r2SCAN gives a Zn atom (neighbours O at 1.87 and 1.95 Å; H at 1.96 Å; nearest metal Ga at 2.54 Å; 1.85 Å from the defect) at an O vacancy holding one H (charge 0; as H on metal; the missing O was bonded to 1 Ga and 2 Zn; nearest metals Zn at 1.9 Å, Ga at 1.9 Å, Zn at 2.2 Å, Ga at 2.8 Å and Zn at 2.9 Å) in amorphous-phase InGaZnO₄ (remark: not checked against measurements; a learned potential made the glass; the structure isn't a minimum in HSE06; the isotropic part lacks core polarization; this form is never the stable one in HSE06) a ⁶⁷Zn isotropic hf coupling of 308 MHz, a smallest-magnitude principal value of the ⁶⁷Zn hyperfine tensor of 293 MHz, an intermediate-magnitude principal value of the ⁶⁷Zn hyperfine tensor of 298 MHz and a ⁶⁷Zn hyperfine coupling Azz (largest-magnitude principal value) of 334 MHz.
LAK on r2SCAN geometries gives a Zn atom (neighbours O at 1.88, 1.94 and 2.21 Å; nearest metal Zn at 2.80 Å; 1.83 Å from the defect) at an O vacancy (charge +1; the missing O was bonded to 1 Ga and 2 Zn; nearest metals Ga at 1.8 Å, Zn at 1.8 Å, Zn at 1.8 Å, Zn at 3.1 Å and Zn at 3.4 Å) in amorphous GaZnO_x (Ga/Zn = 1/5) (remark: not checked against measurements; a learned potential made the glass; the isotropic part lacks core polarization; this form is never the stable one in HSE06) a ⁶⁷Zn isotropic hf coupling of 79.0 MHz, a smallest-magnitude principal value of the ⁶⁷Zn hyperfine tensor of 71.0 MHz, an intermediate-magnitude principal value of the ⁶⁷Zn hyperfine tensor of 73.0 MHz and a ⁶⁷Zn hyperfine coupling Azz (largest-magnitude principal value) of 94.0 MHz.